Calculated properties

According to DFT-r2SCAN, lead arsenite (P2<sub>1</sub>/c) (300 K) has a lattice thermal conductivity (a) of 1.1 W/(m K), a lattice thermal conductivity (b) of 0.92 W/(m K) and a lattice thermal conductivity (c) of 1.1 W/(m K).